clean Mo(100) surface after addition of 1.3 Cl/nm², recoil ejection of Cl from the surface, outward normal impulse on an outermost chlorine atom bound to the surface via 2 molybdenum neighbors, 0.79 nm² simulation cell at 0 K
functional: r²SCAN molecular dynamics
remark: not checked against measurements
estimated outward kinetic energy of the ejected Cl atom after a recoil of 6.802 eV: 2.09 eV

rearranged form of bare β-Ga2O3(010), then modified (O replaced by 2 Cl: 0.7 per nm²), recoil ejection of Cl from the surface, outward normal impulse on an outermost chlorine atom bound to the surface via 2 gallium neighbors, 1.37 nm² simulation cell at 0 K
functional: r²SCAN molecular dynamics
remark: not checked against measurements
estimated outward kinetic energy of the ejected Cl atom after a recoil of 5.854 eV: 0.21 eV
estimated outward kinetic energy of the ejected Cl atom after a recoil of 6.79 eV: 1.36 eV